Cu diffusion along the Σ7 (21-30)[0001] symmetric tilt grain boundary in hcp Ru by RPBE (remark: the same calculation in r2SCAN missed its lab check; may depend on the cell's width) → migration barrier of the Cu_Ru–V_Ru complex in the [0001] direction 1.69 eV, Em of the Cu interstitial/interstitialcy along [45̄10] 3.26 eV